Computed values

PtNiCuAl3 (P3m1)
functional: DFT-PBEsol
density of states within about 0.4 eV of the Fermi level: 0.272 states/eV per atom

Ga2TeS (P-3m1), sheet, 1 layer
functional: HSE06+D3
mean electron effective mass: 0.21 m_e